{"formula": "VNb₄Ta₃C₈", "sg": "#8", "xc": "RPBE", "density of states within about 0.4 eV of the Fermi level [states/eV per atom]": 0.743}
{"formula": "Sr5Si2Se", "sg": "P4/mmm", "case": "La substituting for Sr (4-fold site), 20% La", "xc": "DFT-PBEsol", "density of states within about 0.4 eV of the Fermi level [states/eV per atom]": 0.698}
{"formula": "ordered Ta₀.₆Nb₀.₄C", "sg": "#12", "case": "Hf_Ta defect (site 2 of 2), with 11.1% hafnium", "xc": "DFT-PBEsol", "density of states within about 0.4 eV of the Fermi level [states/eV per atom]": 0.328}
{"formula": "IrRu", "sg": "#166", "xc": "DFT-PBEsol", "density of states within about 0.4 eV of the Fermi level [states/eV per atom]": 0.915}
{"formula": "Ti₂CN", "sg": "#25", "xc": "DFT (LDA)", "remark": "doubtful", "density of states within about 0.4 eV of the Fermi level [states/eV per atom]": 0.659}
{"formula": "PtPdGeSi", "sg": "Pmc21", "xc": "DFT-PBEsol", "density of states within about 0.4 eV of the Fermi level [states/eV per atom]": 0.281}
{"formula": "ZrReSi", "sg": "P31m", "xc": "DFT (LDA)", "density of states within about 0.4 eV of the Fermi level [states/eV per atom]": 0.276}
{"formula": "Ti2WMoTe8", "sg": "P3m1", "case": "P substituting for Te (site 1 of 8), 1 in 24", "xc": "rev-vdW-DF2", "density of states within about 0.4 eV of the Fermi level [states/eV per atom]": 0.434}
{"formula": "TaSeTe", "sg": "#160", "case": "Bi_Se defect, with 14.3% bismuth", "xc": "rev-vdW-DF2", "density of states within about 0.4 eV of the Fermi level [states/eV per atom]": 0.541}
{"formula": "MnFe₂", "sg": "#164", "case": "Al_Mn defect, with 11.1% aluminum", "xc": "BLYP", "remark": "not the ground state", "density of states within about 0.4 eV of the Fermi level [states/eV per atom]": 1.355, "spin polarisation near the Fermi level [%]": -1.39, "net spin moment of the cell [μB]": 11.88, "largest spin moment on one atom [μB]": 1.332}
{"formula": "BiAlAg₆", "sg": "#25", "case": "Zn_Al defect, substitution level 1/4", "xc": "DFT-PBEsol", "density of states within about 0.4 eV of the Fermi level [states/eV per atom]": 0.273}
{"formula": "CsCl-type CoSi", "sg": "Pm-3m", "xc": "DFT (LDA)", "density of states within about 0.4 eV of the Fermi level [states/eV per atom]": 0.677, "spin polarisation near the Fermi level [%]": -33.94, "largest spin moment on one atom [μB]": 0.527}